Calculated properties

[r2SCAN+U] VF3 (space group C2/c, #15): effective density of states in the conduction band at 300 K = 9.6e+20 cm⁻³
[r2SCAN+U] Co3O2F4 (space group P2_1/c, #14): effective density of states in the conduction band at 300 K = 1.8e+21 cm⁻³